(101)-oriented Ga4HgAs4S surface (I-4, no. 82) by r²SCAN+rVV10 (remark: may be polar) => surface formation energy 0.8 J m-2
Al2WO6 (P-31m), (0001) surface by DFT-r2SCAN (remark: may be polar) => surface formation energy 5.8 J m-2
(10-11)-oriented Ga2Mg3La surface (P6/mmm, no. 191) by DFT-r2SCAN => surface formation energy 0.9 J m-2
Ba2Cd3Bi4 (Cmce), (100) surface by DFT-r2SCAN (remark: perhaps lowered by a distortion) => surface formation energy 0.4 J m-2
(30-2)-oriented ordered BeTe0.6Se0.4 surface (C2, no. 5) by r²SCAN+rVV10 => surface formation energy 0.6 J m-2
(110)-oriented BiAl8As7 surface (F-43m, no. 216) by DFT-r2SCAN => surface formation energy 0.7 J m-2
(120)-oriented InMg2AgS4 surface (Pmn21, no. 31) by DFT-r2SCAN => surface formation energy 0.5 J m-2
(111)-oriented A15 V3Si surface by DFT-r2SCAN => surface formation energy 2.6 J m-2
Ga2SiTe (I-42d), (102) surface by DFT-r2SCAN => surface formation energy 0.7 J m-2
(01-12)-oriented delafossite ScCuO2 surface (R-3m, no. 166) by DFT-r2SCAN => surface formation energy 0.9 J m-2
(331)-oriented zinc-blende CdSe surface (F-43m, no. 216) by DFT-r2SCAN (remark: may be polar) => surface formation energy 0.5 J m-2
(11-23)-oriented InAsO3 surface (R3m, no. 160) by DFT-r2SCAN (remark: may be polar) => surface formation energy 0.8 J m-2
(010)-oriented Al2TeSe2 surface (Cc, no. 9) by r²SCAN+rVV10 => surface formation energy 0.5 J m-2
(213)-oriented PtRb3O4 surface (I4/mmm, no. 139) by DFT-r2SCAN => surface formation energy 0.4 J m-2
(01-15)-oriented Y4N3 surface (R-3m, no. 166) by r²SCAN+rVV10 => surface formation energy 1.4 J m-2
(001)-oriented Zr3MgLa2Sr2O12 surface (P1, no. 1) by DFT-r2SCAN => surface formation energy 1.3 J m-2
(131)-oriented LaGeBi surface (Cmcm, no. 63) by r²SCAN+rVV10 => surface formation energy 0.9 J m-2
(110)-oriented Sn5Sr3O12 surface (Ia-3d, no. 230) by DFT-r2SCAN => surface formation energy 0.4 J m-2
(11-23)-oriented huntite-type GdCr3B4O12 surface by r²SCAN+U => surface formation energy 1.4 J m-2
(01-12)-oriented Al2ScYC2O2 surface (R-3m, no. 166) by DFT-r2SCAN => surface formation energy 1.4 J m-2
(111)-oriented half-Heusler SnPtMn surface by DFT-r2SCAN => surface formation energy 1.0 J m-2
Cu2SiSe3 (Cc), (110) surface by DFT-r2SCAN => surface formation energy 0.4 J m-2
(210)-oriented eta-carbide-type Pd2Zr4O surface by DFT-PBEsol => surface formation energy 2.0 J m-2
(114)-oriented ordered HgSn0.5Si0.5P2 surface (I-4, no. 82) by DFT-r2SCAN => surface formation energy 0.6 J m-2
(01-15)-oriented AlFe3Er2 surface (R-3m, no. 166) by DFT-r2SCAN => surface formation energy 1.6 J m-2
(001)-oriented KLaSiC4N8 surface (P21212, no. 18) by r²SCAN+rVV10 => surface formation energy 0.4 J m-2
(112)-oriented Al2CS surface (I-42d, no. 122) by DFT-r2SCAN => surface formation energy 1.6 J m-2
(11-2)-oriented AlCdCuTe3 surface (Cm, no. 8) by DFT-r2SCAN => surface formation energy 0.4 J m-2
(010)-oriented SnZnAsP surface (I212121, no. 24) by r²SCAN+rVV10 => surface formation energy 0.9 J m-2
(001)-oriented HgSrBr4 surface (I41/a, no. 88) by DFT-r2SCAN => surface formation energy 0.2 J m-2
WRh (Pmma), (011) surface by DFT-PBEsol => surface formation energy 3.0 J m-2
Hf4NiAs (I422), (103) surface, no spin by DFT-r2SCAN => surface formation energy 2.1 J m-2